Calculated properties

## WPd6Zn (P4/mmm), neutral W-on-Zn antisite, 32-atom cell
DFT-r2SCAN results
mean density of states in a window of roughly ±0.4 eV centred on EF: 0.712 states/eV per atom

## Ca2AgAl7 (P4mm, tetragonal), Mg_Ag, 1 in 4
DFT-PBEsol results
mean density of states in a window of roughly ±0.4 eV centred on EF: 0.267 states/eV per atom

## fluorite-type PtSn2 (Fm-3m, cubic), vanadium substituting for Pt, 1 in 8
DFT-r2SCAN results
mean density of states in a window of roughly ±0.4 eV centred on EF: 0.314 states/eV per atom
spin polarisation near the Fermi level: 8.63 %
total spin magnetic moment of the cell: 2.38 Bohr magnetons
maximum local spin moment: 2.185 Bohr magnetons

## Ti8RuIr15Al8 (I-4m2, tetragonal)
r2SCAN+SOC results
mean density of states in a window of roughly ±0.4 eV centred on EF: 0.262 states/eV per atom

## Ti2FeIr2PdAl2 (P-4m2, tetragonal), neutral Ti_Ir (14-fold site), 32-atom cell
DFT-PBEsol results
mean density of states in a window of roughly ±0.4 eV centred on EF: 0.568 states/eV per atom
spin polarisation near the Fermi level: 11.68 %
total spin magnetic moment of the cell: 3.964 Bohr magnetons
maximum local spin moment: 1.241 Bohr magnetons

## ZrWGe (Pnma, orthorhombic), neutral He_i, 24-atom cell
DFT-HSE06 results
mean density of states in a window of roughly ±0.4 eV centred on EF: 0.331 states/eV per atom

## Nb2Ir9Rh (P4/mmm, tetragonal), Co_Rh, 1 in 4
DFT-r2SCAN results
mean density of states in a window of roughly ±0.4 eV centred on EF: 0.706 states/eV per atom
spin polarisation near the Fermi level: -2.20 %
total spin magnetic moment of the cell: 2.76 Bohr magnetons
maximum local spin moment: 2.135 Bohr magnetons

## SrPd2Ga (R-3m, rhombohedral), neutral Vac_Sr (16-fold site), 48-atom cell
DFT-r2SCAN results
mean density of states in a window of roughly ±0.4 eV centred on EF: 0.390 states/eV per atom

## Zr7P4 (P-1, triclinic), Se_P (site 4 of 4), 1 in 16
r2SCAN+D3(BJ) results
mean density of states in a window of roughly ±0.4 eV centred on EF: 0.595 states/eV per atom

## Mg5In6Ga (Immm, orthorhombic), Cd_Mg (site 3 of 3), 20% Cd
DFT-PBEsol results
mean density of states in a window of roughly ±0.4 eV centred on EF: 0.394 states/eV per atom

## Ca2MgPd3Sb4 (P-4m2, tetragonal), neutral Sb_i, 30-atom cell
GAM results
mean density of states in a window of roughly ±0.4 eV centred on EF: 0.372 states/eV per atom

## Ba2PdSn3 (Fmmm, orthorhombic)
DFT-r2SCAN results
mean density of states in a window of roughly ±0.4 eV centred on EF: 0.523 states/eV per atom